r²SCAN predicts that ordered GaP₀.₂₅As₀.₅Sb₀.₂₅ in R3m has a cell parameter a of 4.052 Å, a unit-cell edge length c of 39.79 Å, a density of 5.121 g/cm³ and a mean nearest-neighbor separation of 2.445 Å.